Computed values

Q: What does PET-OMat-S (machine-learned potential) give for intermetallic CoAl in R-3m (+1% biaxial strain in the (0001) plane, other dimensions held)?
A: The elastic strain energy is 2.330 meV per atom and the average in-plane normal stress (+ tensile, − compressive) is 2.850 GPa.

Task: estimate the PBE+D3(BJ) result for Mo1 Nb1 S2 Se2 in P3m1.
Answer: lattice constant a 3.286 Å, length of lattice vector c 12.30 Å, crystal density 5.930 g cm⁻³, nearest-neighbor distance averaged over all atoms 2.475 Å, shortest center-to-vertex distance in the Se coordination polyhedron 2.539 Å and distance from selenium to the furthest atom in its first coordination sphere 2.584 Å

Task: estimate the EAM (force field) result for intermetallic WMo in C2/m (+0.5% uniaxial strain along [010]).
Answer: elastic strain energy 0.442 meV per atom and uniaxial tensile stress (negative in compression) 1.792 GPa

Task: estimate the HSEsol result for O8 Si1 Sn1 Zn4 in F-43m (+2.4% shear strain between [110] and [001]).
Answer: calculated bandgap energy 3.1 eV